Computed values

formula, symmetry, system, functional, remark, electron mobility μ_n in the solar cell [cm²/Vs], hole drift mobility in the PV cell [cm²/Vs]
stannite Cu2CdSiTe4, I-42m, -, AMSET (on r²SCAN's bands), -, 805.5, 162.7
MgHg2Se3, Cmc21, "light: lamp, lifetime: 1, gap: HSE06, bands: semilocal", AMSET (on r²SCAN+U's bands), -, 382.0, 10.1
InSe3, P1, -, AMSET (on r²SCAN's bands), -, 67.2, 5.7
SnZnAsP, I2_12_12_1, -, AMSET (on r²SCAN's bands), -, 5622.5, 343.2
2H-tungsten ditelluride, -, -, AMSET (on r²SCAN's bands), -, 776.0, 852.2
defect chalcopyrite cadmium thiogallate, I-4, -, AMSET (on r²SCAN's bands), -, 142.5, 9.5
RhSbAs, P2_1/c, "light: sun, lifetime: 1, gap: HSE06, bands: semilocal, shift: 0.16", AMSET (on r²SCAN's bands), with an input set by hand, 467.1, 328.9
ZnSb2O5, Pbca, -, AMSET (on r²SCAN's bands), -, 46.2, 2.8
GaLaTe2, P2_1/m, -, AMSET (on r²SCAN's bands), -, 58.0, 94.1
BeHg2Te3, Cmc2_1, -, AMSET (on r²SCAN's bands), -, 795.4, 67.8
ordered InTe0.5Se0.5, P-6m2, -, AMSET (on r²SCAN's bands), -, 863.9, 223.5
CdCu2SiS4, Pmn2_1, -, AMSET (on r²SCAN's bands), -, 213.1, 21.3
PS2, P2_1, -, AMSET (on r²SCAN's bands), -, 29.9, 22.5
As2TeSe2, P21/c, "light: 638, lifetime: 1, gap: G0W0, bands: semilocal", AMSET (on r²SCAN's bands), -, 45.0, 70.5
clinohedrite (CaZnSiO4·H2O), -, -, AMSET (on r²SCAN's bands), -, 38.9, 0.8
Sb2TeSe2, C2/m, -, AMSET (on r²SCAN's bands), -, 234.6, 115.8
rutile titanium dioxide, -, "light: sun, lifetime: 1, gap: HSE06, bands: semilocal", AMSET (on r²SCAN+U's bands), -, 70.8, 38.8
NbNaS6, Cc, -, AMSET (on r²SCAN's bands), -, 2.1, 2.8
Mo3Li2S4, P1, -, AMSET (on r²SCAN's bands), -, 30.1, 9.9
NaSi2N3, Cmc21, -, AMSET (on r²SCAN's bands), -, 274.6, 24.9
GaS, R-3m, -, AMSET (on r²SCAN's bands), -, 92.2, 69.0
half-Heusler SnPtTi, F-43m, -, AMSET (on r²SCAN's bands), -, 97.0, 49.3
Zn2CuCa2P3, P6_3/mmc, -, AMSET (on r²SCAN's bands), -, 92.4, 165.2
ZnAg2GeTe4, I-4, -, AMSET (on r²SCAN's bands), -, 2911.5, 257.5
hexagonal GaInO3, -, -, AMSET (on r²SCAN's bands), -, 344.6, 8.2
Ba2BiTaO6, C2/m, "light: sun, lifetime: 1, gap: G0W0, bands: semilocal", AMSET (on r²SCAN's bands), -, 63.7, 79.0
Ga2MgGeN4, Pmn2_1, "light: 520, lifetime: 1, gap: HSE06, bands: semilocal", AMSET (on r²SCAN's bands), -, 977.7, 54.0
ZnGaAsS, Pmn21, "light: 450, lifetime: 1, gap: HSE06, bands: semilocal", AMSET (on r²SCAN's bands), -, 941.8, 197.1
AlYSe3, Pm, "light: 520, lifetime: 1, gap: HSE06, bands: semilocal, shift: -0.23", AMSET (on r²SCAN's bands), with an input set by hand, 16.2, 5.9
Si2BP, I212121, "light: 520, lifetime: 1, gap: HSE06, bands: semilocal", AMSET (on r²SCAN's bands), -, 2374.5, 3117.6
silicon monotelluride (SiTe), Cmc2_1, -, AMSET (on r²SCAN's bands), -, 237.3, 71.1
CdBi2O5, Pbca, -, AMSET (on r²SCAN's bands), -, 53.4, 2.1